First-principles data

Sb2S2Te (I4/mmm) by PBE+D3(BJ) => V/N 25.2 Å3/atom
NbIrAl2 (I-4m2) by PET-OMat-S (machine-learned potential) => lowest zone-center optical phonon frequency (negative if imaginary) 125.1 cm⁻¹
ordered Hf0.5Zr0.5Se2, 2D form, -1.2% uniaxial strain in its plane, at right angles to a shortest lattice vector by DFT (PBEsol) => in-plane strain perpendicular to the loading direction 0.252 %
tetragonal NiScO3 (P4mm), on the lattice of ScFeO3 by DFT-LDA => magnetic moment per atom 0.21 μ_B/atom
orthorhombic NiPtCoFe (Pmmm) by DFT (PBE) (remark: doubtful: it includes the strain energy of another functional's geometry) => E_f -0.12 eV atom⁻¹
nantokite (CuCl), -0.75% biaxial strain in the (110) plane by DFT (PBE) => lowest zone-center optical phonon frequency (negative if imaginary) 133.4 cm⁻¹
monoclinic ZrHfSe2Te2 (Pm) by DFT-LDA => density of states within about 0.2 eV of the Fermi energy 0.231 states/eV per atom
LuSr2VO6 (P4/mmm) by PET-MAD-S 1.6 (machine-learned potential) => shear modulus (VRH average) 82.15 GPa, Hill Young's modulus E_H 205.8 GPa, elastic modulus C11 285.1 GPa, elastic modulus C12 68.68 GPa, elastic modulus C13 53.71 GPa, elastic modulus C33 324.2 GPa
huebnerite WMnO4, spins ferromagnetic by PBE+U => magnetic moment per atom 0.83 μ_B/atom
GeSi5N8 (I-4), +1% biaxial strain in the (110) plane by r2SCAN meta-GGA => V/N 10.0 Å3/atom
cubic BaSb2 (Pa-3) by DFT (PBEsol) => E_f -0.20 eV atom⁻¹
trigonal W3Ta2CN4 (P3m1) by r2SCAN+rVV10 => density of states within about 0.2 eV of the Fermi energy 0.399 states/eV per atom